Computed values

At the DFT (PBEsol) level, PtCoCu2Al6 in P3m1 shows a mean density of states in a window of roughly ±0.2 eV centred on E_F of 0.237 states/eV per atom.

According to HSE06 hybrid DFT, B2 CoFe in Pm-3m has a mean density of states in a window of roughly ±0.2 eV centred on E_F of 0.160 states/eV per atom, a spin polarisation of the electronic states near the Fermi level of 46.52 % and a maximum site-projected spin moment of 3.288 μB. In the lab, it shows an ordered moment of 2.9 μB (for Fe, ordered alloy, neutron diffraction and magnetometer).